{"formula": "rhombohedral LaBiAl2O6", "sg": "R32", "xc": "PBEsol", "energy of formation [eV/atom]": -2.77}
{"formula": "BaLaNi2S6", "sg": "Fm-3m", "xc": "PBEsol", "energy of formation [eV/atom]": -1.02}
{"formula": "monoclinic Pt5NiGe2Si2", "sg": "Cm", "xc": "PBE", "remark": "doubtful: it includes the strain energy of another functional's geometry", "energy of formation [eV/atom]": -0.47}
{"formula": "rhombohedral Hf3CN", "sg": "R3m", "xc": "PBEsol", "energy of formation [eV/atom]": -1.26}